{"formula": "HfPt4Se9Te", "sg": "P3m1, no. 156", "case": "+2.4% biaxial strain in the (0001) plane, other dimensions held", "xc": "rVV10", "DOS near EF (about ±0.4 eV) [states/eV per atom]": 0.305, "elastic strain energy [meV/atom]": 14.25, "mean in-plane stress σ∥ (positive = tensile) [GPa]": 3.832}
{"formula": "CsH2I", "sg": "Pmmn", "xc": "AM05", "remark": "doubtful: it includes the strain energy of another functional's geometry", "formation enthalpy [eV per atom]": -0.77}
{"formula": "Pt3Cu2", "sg": "R-3m, no. 166", "xc": "HSEsol", "remark": "without LO-TO splitting", "highest Γ-point phonon frequency [1/cm]": 241}
{"formula": "ScGaN2", "sg": "P4/nmm", "case": "on the lattice of ScAlN2", "xc": "HSE06", "calculated minimum direct band gap [eV]": 1.406}
{"formula": "MgNiAgIn", "sg": "F-43m, no. 216", "xc": "SCAN", "DOS near EF (about ±0.2 eV) [states/eV per atom]": 0.373, "Fermi-surface average of vF [10⁵ m/s]": 8.974}
{"formula": "LiHfRhSi", "sg": "F-43m", "xc": "PET-OMAD-S (machine-learned potential)", "minimum optical phonon frequency ω_min at the Γ point (imaginary modes negative) [1/cm]": 179.8, "κl,avg (300 K) [W/(m K)]": 12.10, "isotopically pure lattice thermal conductivity κ_pure at 300 K, averaged over x, y and z [W/(m K)]": 12.20}
{"formula": "ScAgS2", "sg": "P-421m, no. 113", "xc": "r2SCAN", "formation enthalpy [eV per atom]": -1.41}
{"formula": "RbInSe", "sg": "Cmcm", "xc": "BEEF-vdW", "average volume per atom [A^3/atom]": 36.8}